{"compound": "barium diselenide (BaSe2)", "space_group": "C2/c", "system": "(010)-oriented surface, slab thickness = 7.2 Å", "method": "r2SCAN meta-GGA", "mean distance to the nearest neighbour [Å]": 2.682, "distance between the film's outermost nuclei [Å]": 5.815, "shortest distance between two atoms [Å]": 2.395}
{"compound": "CsAuO", "space_group": "Cmcm", "system": "(100)-oriented surface, slab thickness = 5.8 Å", "method": "r2SCAN meta-GGA", "mean distance to the nearest neighbour [Å]": 2.284, "distance between the film's outermost nuclei [Å]": 3.233, "shortest distance between two atoms [Å]": 2.027}